With GGA-PBE, we obtain for a two-dimensional structure of Cr3PtSe8 a density of electronic states g(E) within roughly 0.4 eV on either side of the Fermi level of 0.595 states/eV per atom, a spin polarization near the Fermi level of 66.69 % and a maximum spin magnetic moment on a single atom of 2.453 μB.
Calculations on a neutral C vacancy in Nb2CAs MAX phase (supercell of 32 atoms) with GGA-PBEsol yield a density of electronic states g(E) within roughly 0.4 eV on either side of the Fermi level of 0.357 states/eV per atom.
Calculations on Ba2MgInGe2 (space group Pmm2) with r²SCAN yield a density of electronic states g(E) within roughly 0.4 eV on either side of the Fermi level of 0.417 states/eV per atom.
Calculations on Zr3CP (space group R3c) with GGA-PBE yield a density of electronic states g(E) within roughly 0.4 eV on either side of the Fermi level of 0.612 states/eV per atom.
With WC, we obtain for substitutional Pb on the Pt site (next to 6 Cu and 6 Pt) in Pt5Cu3Al2 (space group C2/m) (sublattice concentration 1/15) a density of electronic states g(E) within roughly 0.4 eV on either side of the Fermi level of 0.480 states/eV per atom.
Calculations on MoNiSi (space group F-43m) with GGA-PBEsol yield a density of electronic states g(E) within roughly 0.4 eV on either side of the Fermi level of 1.107 states/eV per atom, a spin polarization near the Fermi level of 12.12 % and a maximum spin magnetic moment on a single atom of 0.898 μB.
Calculations on Ta2TiGe2Si4 (space group C222) with rSCAN yield a density of electronic states g(E) within roughly 0.4 eV on either side of the Fermi level of 0.267 states/eV per atom.
Calculations on neutral C in an interstitial position in rutile-type RuO2 (supercell of 24 atoms) with GGA-PBE yield a density of electronic states g(E) within roughly 0.4 eV on either side of the Fermi level of 0.567 states/eV per atom.
Calculations on PdNiGe2(1 0 0) surface (space group Pmn2_1) (film thickness 7.1 Å) with PBE+rVV10L yield a density of electronic states g(E) within roughly 0.4 eV on either side of the Fermi level of 0.512 states/eV per atom.
Calculations on TiTa3O8 (space group P2/m) with r²SCAN yield a density of electronic states g(E) within roughly 0.4 eV on either side of the Fermi level of 0.380 states/eV per atom, a spin polarization near the Fermi level of 29.82 % and a maximum spin magnetic moment on a single atom of 0.537 μB.
Calculations on ordered PtGe0.5Si0.5 (space group Pmn2_1) with WC yield a density of electronic states g(E) within roughly 0.4 eV on either side of the Fermi level of 0.251 states/eV per atom.
With r²SCAN, we obtain for substitutional Hf in body-centered cubic Ta (dopant: Hf, 1.85%) a density of electronic states g(E) within roughly 0.4 eV on either side of the Fermi level of 1.282 states/eV per atom.